palladium ditelluride (PdTe2) (space group Pa-3)
functional: DFT-PBEsol
ρ_calc: 8.457 g/cm^3
⟨dNN⟩: 2.714 angstrom
a-axis lattice constant: 6.573 angstrom
average distance from the Te site to its 4 nearest neighbors: 2.782 angstrom
observed: PdTe2 (CdI2 type, P-3m1): density 8.29 g/cm³ (polycrystal)

Pt2Ge (space group P63/mmc)
functional: DFT-PBEsol
ρ_calc: 16.75 g/cm^3
⟨dNN⟩: 2.569 angstrom
a-axis lattice constant: 4.204 angstrom
c: 5.993 angstrom
average Pt-site bond length (first coordination sphere): 2.825 angstrom

TiTaAg2 (space group P2/m)
functional: DFT-PBE
ρ_calc: 10.52 g/cm^3
⟨dNN⟩: 2.847 angstrom
a-axis lattice constant: 4.931 angstrom
length of lattice vector b: 2.848 angstrom
c: 5.258 angstrom
interaxial angle β in the conventional cell: 108.1 °

Hg5S3Se2 (space group R3m)
functional: DFT-PBEsol
ρ_calc: 7.763 g/cm^3
⟨dNN⟩: 2.580 angstrom
a-axis lattice constant: 4.234 angstrom
c: 51.97 angstrom
average distance from the Hg site to its 4 nearest neighbors: 2.596 angstrom